Simulation summary

amorphous HfO2 with 6.7 OH per nm², ZrCl4 adsorbed on a full inhibitor layer of aniline (bound by aniline + OH* → C6H6N* + H2O; 4.2 per nm²), less one molecule per cell,, 1.19 nm² cell by transition-state theory on optB88-vdW//r2SCAN+rVV10 (remark: not checked against measurements; one patch of a glass that a learned potential made; with estimated vibrations) -> Arrhenius desorption activation energy of the intact molecule at 250 °C 1.64 eV, log10 of the rate constant for non-dissociative desorption in s⁻¹ at 150 °C -1.4, log10 of the rate constant for non-dissociative desorption in s⁻¹ at 250 °C 2.4, log10 of the rate constant for non-dissociative desorption in s⁻¹ at 350 °C 4.9
a-SiO2 with an OH site density of 4.1 sites/nm², bis(ethylcyclopentadienyl)ruthenium adsorbed on a full inhibitor layer of (dimethylamino)dimethyl(3,3,3-trifluoropropyl)silane (bound by SiMe2(C2H4CF3)(NMe2) + H* → SiC5H10F3* + C2H7N; 2.1 per nm²), less one molecule per cell,, 1.45 nm² surface unit cell by transition-state theory on ωB97M-V//r2SCAN+rVV10 (remark: not checked against measurements; one patch of a glass that a learned potential made; the slab has a lower form; with estimated vibrations) -> Arrhenius desorption activation energy of the intact molecule at 250 °C 1.17 eV, log10 of the rate constant for non-dissociative desorption in s⁻¹ at 150 °C 4.3, log10 of the rate constant for non-dissociative desorption in s⁻¹ at 250 °C 7.0, log10 of the rate constant for non-dissociative desorption in s⁻¹ at 350 °C 8.8
bare (0001) face of ruthenium, bis(acetylacetonato)dicarbonylruthenium adsorbed on a full inhibitor layer of butanethiol (bound by BuSH → C4H9S* + ½ H2; 5.7 per nm²), less one molecule per cell,, 1.57 nm² surface unit cell by transition-state theory on optB88-vdW//r2SCAN+rVV10 (remark: not checked against measurements; with estimated vibrations) -> Arrhenius desorption activation energy of the intact molecule at 250 °C 0.95 eV, log10 of the rate constant for non-dissociative desorption in s⁻¹ at 150 °C 7.4, log10 of the rate constant for non-dissociative desorption in s⁻¹ at 250 °C 9.5, log10 of the rate constant for non-dissociative desorption in s⁻¹ at 350 °C 11.0
bare W(110), H2O adsorbed on a full inhibitor layer of 1,3-dimethylimidazol-2-ylidene (bound by IMe → C5H7N2* + ½ H2; 3.4 per nm²), 1.48 nm² cell by transition-state theory on rev-vdW-DF2//r2SCAN+rVV10 (remark: r2SCAN+rVV10 missed its lab check on layers' densities and losses) -> Arrhenius desorption activation energy of the intact molecule at 250 °C 0.22 eV, log10 of the rate constant for non-dissociative desorption in s⁻¹ at 150 °C 12.4, log10 of the rate constant for non-dissociative desorption in s⁻¹ at 250 °C 12.9